Simulation summary

Task: estimate the rev-vdW-DF2 result for the reaction Mo(PF3)6(g) + 12 (CH3)3CNH2(g) → Mo(s) + 12 CH3C(CH2)CH3(g) + 6 N2(g) + 6 PH3(g) + 18 HF(g) (remark: this method missed its lab check, putting depositions too far uphill).
Answer: electronic reaction energy 29.90 eV, reaction free energy with each gas at 1 bar (200 °C) 4.79 eV, reaction free energy with each gas at 1 bar (300 °C) 0.33 eV and reaction free energy with each gas at 1 bar (400 °C) -4.15 eV

Task: estimate the r2SCAN+rVV10 with PBEsol's Born charges and ε∞ result for (Al + F)-doped rutile TiO2 (8-f.u. cell, 1 Ti replaced with Al, 1 O replaced with F) (lowest-energy configuration found, (110) film coherently strained to IrO2, space group Cm, ideal rutile axes with a ≤ b, single domain at 0 K and constant strain) (remark: this method missed its lab check; the cell is polar, so this may be a frozen ferroelectric's response; undoped rutile TiO2 comes out much too soft).
Answer: permittivity between fields of ±1 MV/cm (normal to the film) 91.6, polarization induced by 1 MV/cm (normal to the film, in the stiffer sense) 7.76 μC/cm² and energy density stored at 1 MV/cm (normal to the film, in the stiffer sense) 3.76 J/cm³

Q: What does r2SCAN with a full core hole give for an O atom (neighbours Ga at 1.91 Å (which has 5 O), In at 2.23 Å (6 O), In at 2.25 Å (6 O), In at 2.36 Å (5 O)) in amorphous In-Ga oxide (In:Ga = 3:1) (defect-free, quenched sample 1, rearranged to a lower form, 1 eV broadening, energy scale calibrated to ZnO's measured peak) (remark: such values missed their lab check; a learned potential made the glass)?
A: The onset of the O K-edge absorption (where the cross-section reaches 0.25 Mb) is 532.18 eV, the centroid of the O K-edge absorption (over 528 to 548 eV) is 537.98 eV, the peak energy of the O K-edge absorption (1st of 2 peaks) is 534.0 eV and the peak energy of the O K-edge absorption (2nd of 2 peaks) is 537.0 eV.

Task: estimate the HSE06 ΔSCF on r2SCAN+rVV10 geometries result for a surface Ge atom (bonded to 3 Ge, and to Si of the adsorbate; 0.3 Å below the adsorbate-free surface's top heavy atom) beside the adsorbed product of the step SiMe3(NMe2) → SiMe3* + NMe2* on bare Ge(100) p(2×2) surface with tilted dimers (at a coverage of 0.78/nm²) (remark: its lab check passed, but had no case like this; a 3p hole stands in for the 3d one; the product may have lower forms).
Answer: core-level Ge 3d5/2 binding energy (from the vacuum level of the adsorbate-free surface, calibrated to one measured line) 33.76 eV and core-level Ge 3d5/2 binding-energy shift (relative to the substrate's own line) -0.06 eV

Q: What does r2SCAN+rVV10 give for the reaction Si-C + H2O → Si-OH + H-C of one molecule with one Si-C bond in hydrogenated amorphous silicon carbide (SiC:H) with 42% H (modelled as Si40C44H60) (at one 1.91 Å bond picked for a low product, with the attacked Si bonded to 1 H and 3 C, and the leaving C to 1 H and 3 Si at angles of 101°, 103° and 131° to the bond, in the product) (remark: the glass is a bond-switching model)?
A: The distance from the attacked Si to the leaving C is 3.52 Å, the distance from the attacked Si to the molecule's O is 1.65 Å, the distance from the molecule's O to the transferred H is 2.50 Å and the distance from the leaving C to the transferred H is 1.09 Å.

Task: estimate the DD-PBE0 on HSE06 geometries result for interstitial Ni in 4H-SiC in P63mc (4H polytype, charge +1, spin 1/2, about Cs symmetry).
Answer: net spin on all the C atoms 0.43 electrons, net spin on all the Ni atoms 0.52 electrons and net spin on all the Si atoms 0.06 electrons

Q: What does ωB97M-V//ωB97X-D3(BJ) give for gaseous TiF2(OH) (name: difluoro(hydroxo)titanium)?
A: The Ti 3d share of the extra electron's orbital in the relaxed anion is 65 %, the Ti 4s share of the extra electron's orbital in the relaxed anion is 31 % and the root-mean-square radius of the extra electron's orbital in the relaxed anion is 1.7 Å.

Q: What does LAK ΔSCF on r2SCAN geometries give for a Zn atom (with a share of the trapped electrons; neighbours O at 1.92, 2.17 and 2.19 Å; nearest metal Ga at 2.45 Å; 1.56 Å from the defect) at an O vacancy (charge 0; the missing O was bonded to 1 Ga and 2 Zn; nearest metals Zn at 1.6 Å, Ga at 1.6 Å, Zn at 2.2 Å, Zn at 2.6 Å and Ga at 3.3 Å) in amorphous mixed oxide of indium, gallium and zinc in the atomic proportions 1:3:6 (remark: not checked against measurements; a learned potential made the glass)?
A: The core-level Zn 2p binding-energy shift (relative to its element's mean in the defect-free film) is 0.25 eV.